Computed values

a-InGaZnO (In:Ga:Zn = 3:2:1), Zn atom (neighbours O at 1.98, 2.01, 2.09 and 2.28 Å; H at 1.74 Å; nearest metal Ga at 3.19 Å; 1.74 Å from the defect) at an O vacancy with one H 2.8 Å away (charge 0; as H on metal; the missing O was bonded to 1 In, 1 Ga and 2 Zn; the metals nearest to the vacant site are Ga at 2.0 Å, In at 2.0 Å, Zn at 2.2 Å, Zn at 2.5 Å and In at 3.6 Å) / HSE06 on r2SCAN geometries (remark: not checked against measurements; a learned potential made the glass; it may ionize in a larger cell; the isotropic part lacks core polarization; this form is never the stable one in HSE06) / isotropic ⁶⁷Zn hyperfine coupling: -15.2 MHz / principal ⁶⁷Zn hyperfine value (smallest in size): -12.7 MHz / principal ⁶⁷Zn hyperfine value (middle in size): -15.2 MHz / principal ⁶⁷Zn hyperfine value (largest in size): -17.8 MHz
BN (boron nitride) (F-43m), H_{i}, charge 0, C3v symmetry, local vibrational mode: the only one, mainly a stretch of N-H / r²SCAN (remark: rough, as the stretch pulls hard on its neighbours) / isotope shift of the harmonic wavenumber (D in place of the defect's H): -759.2 cm-1 / harmonic H/D wavenumber ratio (D in place of the defect's H): 1.383 / isotope shift of the harmonic wavenumber (¹⁵N in place of ¹⁴N at an N 1.06 Å from the defect's H): -2.4 cm-1
anatase (titanium dioxide), Mn_{Ti}, total magnetization (μB): 4 for q = -1, 5 for q = -2 / HISS (remark: such values missed their lab check) / relaxation energy (charge -1, from the geometry of charge -2): 1.42 eV / Huang Rhys factor (charge -1, from the geometry of charge -2): 25 / effective phonon energy (charge -1, along the -1/-2 configuration coordinate): 53 meV / relaxation energy (charge -2, from the geometry of charge -1): 1.49 eV / Huang Rhys factor (charge -2, from the geometry of charge -1): 34 / effective phonon energy (charge -2, along the -1/-2 configuration coordinate): 39 meV
OSG (SiCOH) with one methyl group per three Si atoms (modeled as Si30C10O55H30), reaction Si-O + HBr → Si-Br + H-O of one molecule with one Si-O bond, transition state for attack on a representative 1.61 Å Si–O bond, attacked Si coordinated by 4 O, leaving O by 2 Si at 138° to that bond / r2SCAN+rVV10 (remark: the glass is a bond-switching model) / distance from the attacked Si to the leaving O: 2.25 Å / distance from the attacked Si to the molecule's Br: 2.30 Å / distance from the molecule's Br to the transferred H: 2.25 Å / distance from the leaving O to the transferred H: 0.98 Å
bixbyite (Ia-3) In2O3 with a hydroxylated (111) face carrying bridging OH at an areal density of 3.4 nm⁻², C atom (in C3H9Si; bonded to 3 H and Si; one of 3 alike) of reacted SiMe3Cl (split into C3H9Si (on O) and Cl (on In)), at a coverage of 0.56/nm² / PBEsol ΔSCF on r2SCAN+rVV10 geometries (remark: its lab check passed, but had no case like this; other products may be lower) / core-level C 1s binding energy (from the vacuum level of the adsorbate-free surface, calibrated to one measured line): 287.94 eV
second intermediate in the aqueous cleavage of the Si-O bond of SiF3-OGa(OH)2(H2O) (a cluster model of a silicate of Ga) by H3PO4, 3 further explicit waters, etchant at 1 mol/L, associative path; at this point: adduct / B3LYP-D4/C-PCM / Si-O distance (bond to the leaving group): 1.781 Å
the reaction HCHO* → CH2* + O* on Mo(110) precovered with 3.6 PF3 per nm², 1.12 nm² cell / harmonic transition-state theory on rev-vdW-DF2 (remark: this method missed its lab check on clean surfaces' barriers) / log10 of the forward rate constant in s⁻¹ (200 °C): 8.9 / log10 of the forward rate constant in s⁻¹ (300 °C): 9.7 / log10 of the forward rate constant in s⁻¹ (400 °C): 10.3 / log10 of the backward rate constant in s⁻¹ (300 °C, per site at unit coverages): -5.2
bare MgO(100), surface Mg atom (bonded to 5 O, and to O of the adsorbate; level with the adsorbate-free surface's top heavy atom; one of 3 alike) beside intact adsorbed Mo(CO)6, coverage 0.71 per nm² / r2SCAN ΔSCF on r2SCAN+rVV10 geometries (remark: its lab check passed, but had no case like this; its calibration, in a metal, may not carry over; a bond of the surface opens) / core-level Mg 2p3/2 binding energy (from the vacuum level of the adsorbate-free surface, calibrated to one measured line): 53.80 eV
single Sn adatom on clean InAs(110) / HSE06//r2SCAN+rVV10 (remark: the same calculation in r2SCAN+rVV10 missed its lab check on barriers; the adatom is metastable, as it's lower once it enters or rearranges the surface) / hopping diffusion barrier in the easiest direction: 0.378 eV / hopping diffusion barrier in the second easiest direction: 0.811 eV
cubic yttrium oxide (Ia-3), nearest-neighbor Hf_{Y}–Va_{Y} pair, charge -1, spin 1/2, on the Y site with 6 O at a mean 2.28 Å and the Y site with 6 O at a mean 2.28 Å, about C1 symmetry, nucleus: Y with 6 O at 2.11 to 2.40 Å, 2.4 Å from the atom with the most spin / PBEsol on HSE06 geometries (remark: this charge is never the stable one; the isotropic part lacks core polarization) / isotropic ⁸⁹Y hyperfine coupling a: 4.77 MHz / axial ⁸⁹Y hyperfine coupling b (A∥ = a + 2b): -1.01 MHz
zinc-blende InP (F-43m), Tc on In's site, in its lowest form at each charge / HSE06 / isotropic principal value of the elastic dipole (positive if it expands the crystal) (charge +1, Fermi level at the valence band top): -5.4 eV
cubic perovskite strontium titanate, Rh_{Sr} / G₀W₀@r2SCAN + r2SCAN relaxation energies (remark: less sure for a partly filled d or f shell; a charge may not be stable; the host's gap is unsure; not converged with the cell's size; not checked against measurements) / transition level above valence band (+1/0): 2.42 eV / transition level above valence band (0/-1): 2.54 eV
a-Ga2O3, reaction Ga-O + H2 → Ga-H + H-O of one molecule with one Ga-O bond, single typical site: bond length 1.92 Å, Ga under attack with 5 O neighbors, departing O with 3 Ga neighbors and angles to the bond of 113° and 115° / PBE0-D3(BJ) on r2SCAN+rVV10 geometries (remark: a learned potential made the glass; reducing the cations instead may be far more favourable; a higher saddle may lie on the way) / theoretical gap of the cell at Γ (at the transition state): 4.21 eV
Co(CO)3(NO)_ad → Co(CO)3_ad + NO_ad on Co-precovered CoSi2(111) (Si-term., 5.4 Co_ad/nm²), periodic surface cell of 1.12 square nanometres / RPBE//rev-vdW-DF2 / energy of the transition state relative to the gas-phase reactant: -0.70 eV
C on O's site with added F near the interface of amorphous SiO2 on amorphous InGaZnO4, 1.7 Å into the amorphous InGaZnO4 from interface 1 / HSE06 (remark: one site in one model; the passivant doesn't stay bonded at the defect; this method missed its lab check) / isotropic C-13 hyperfine coupling of the atom with the most spin (charge state 0): 131.9 MHz
α-Al2O3 (R-3c), C on O's site next to Mg on Al's site, charge +1, atom: Mg with 5 O at 1.88 to 2.16 Å and 1 C at 2.13 Å, part of the defect / PBEsol ΔSCF on r2SCAN geometries (remark: such values missed their lab check, which had only other elements; the frozen core may make Mg's shifts 10 to 20% too large) / core-level Mg 2p binding-energy shift (relative to Mg on Al's site at charge -1): 1.01 eV
GaN (gallium nitride), nearest-neighbor Ge_{Ga}–P_{N} pair, charge +1, Cs symmetry, local vibrational mode: the 2nd highest of 3, in a phonon gap / PBEsol at r2SCAN's lattice (remark: its lab check passed, but had no case like this) / harmonic wavenumber: 457 cm-1
Nb at the Σ3 (112)[1-10] symmetric tilt grain boundary in fcc Ir, one solute atom per 0.72 nm² / PBEsol (remark: only its sign in r2SCAN was checked against measurements) / Rice-Wang change in the work of separation per solute atom (negative if embrittling) (solute left where the cleavage finds it): -0.01 eV
As_Al defect near the Al2O3/In0.5Ga0.5As(001) interface with cation termination, 3.2 Å into the amorphous Al2O3 from interface 1, the upper cation-terminated (001) face of In0.5Ga0.5As against Al2O3, at a site bonded to 4 O / HSE06 (remark: one site in one model; one charge is only metastable; this method missed its lab check) / transition level above valence band of In0.5Ga0.5As (+2/+1): 1.01 eV / transition level below conduction band of In0.5Ga0.5As (+2/+1): -0.49 eV / transition level above valence band of amorphous Al2O3 (+2/+1): 3.23 eV / transition level below conduction band of amorphous Al2O3 (+2/+1): 2.21 eV
amorphous In-Ga-Zn oxide (In:Ga:Zn = 10:1:1), In atom (bonded to 5 O; 2.92 Å from the defect) at interstitial H (charge -1; as H on metal; nearest metals In at 1.8 Å, In at 2.6 Å, In at 2.9 Å, In at 3.0 Å and In at 3.1 Å) / r²SCAN (remark: not checked against measurements; a learned potential made the glass; the structure isn't a minimum in HSE06; usually not the lowest form at this charge; without the cell's charged background, about 0.2 eV higher per unit of positive charge; with the core hole its sign may differ) / initial-state In 1s binding-energy shift (relative to its element's mean in the defect-free film): 0.36 eV / initial-state In 1s binding-energy shift (relative to the same atom without the defect): 0.37 eV
surface reaction SiH2I2* → SiHI2* + H* on silicon-terminated TaSi2(10-12) precovered with 3.9 N(CH3)2/nm², periodic surface cell of 1.53 square nanometres / optB88-vdW//rev-vdW-DF2 (remark: the same calculation in rev-vdW-DF2 missed its lab check on clean surfaces' barriers; the surface itself rearranges; the layer rearranges into a higher form than its reference, and a lower one may exist; the barrier may be far too high, as the top wasn't joined to the reactant; no saddle, as the path falls straight to the products) / energy of the proposed path's top above the separately adsorbed products: 0.84 eV
an O vacancy holding one H in amorphous In-W-Zn oxide (In:W:Zn = 3:1:2), charge 0, with H bonded to Zn at 1.59 Å, In at 2.00 Å, and 2.57 Å from the nearest O / r²SCAN (remark: a learned potential made the glass) / Bader charge of H: -0.43 e
amorphous oxide of In and Zn in the atomic ratio 1:1, hydroxyl's O at interstitial H (charge +1) / r2SCAN with a full core hole (remark: such values missed their lab check; a learned potential made the glass; some sites aren't minima in HSE06; some sites include a lasting rearrangement of the glass) / onset of the O K-edge absorption (where the cross-section reaches 0.25 Mb, with 1 eV broadening, calibrated to ZnO's measured peak, mean over 28 sites): 533.16 eV / onset of the O K-edge absorption (where the cross-section reaches 0.25 Mb, with 1 eV broadening, calibrated to ZnO's measured peak, lowest of 28 sites): 532.30 eV / onset of the O K-edge absorption (where the cross-section reaches 0.25 Mb, with 1 eV broadening, calibrated to ZnO's measured peak, highest of 28 sites): 533.90 eV / scatter (1σ) of the onset of the O K-edge absorption (over 28 sites): 0.42 eV / onset of the O K-edge absorption (where the cross-section reaches 0.25 Mb, with 1 eV broadening, calibrated to ZnO's measured peak, mean over the 9 sites where it's bonded to 2 In and 1 Zn): 533.07 eV / onset of the O K-edge absorption (where the cross-section reaches 0.25 Mb, with 1 eV broadening, calibrated to ZnO's measured peak, mean over the 8 sites where it's bonded to 3 In): 532.86 eV
oxidative addition reaction RhCl3 + H2S → RhH(SH)Cl3 in the gas phase / CCSD(T)//ωB97X-D3(BJ) (remark: the same calculation in ωB97M-V missed its lab check on transition metals' reaction enthalpies; a ground state's spin is unsure; a species has a lower, rearranged form) / reaction enthalpy at 298 K: 0.6 kJ/mol